DFT results

We ran SevenNet-l3i5 (machine-learned potential) on Sr2RuNbO6 (space group I4/m) and found that its frequency of the lowest Γ-point optical mode (negative values denote imaginary frequencies) is -34.13 cm⁻¹.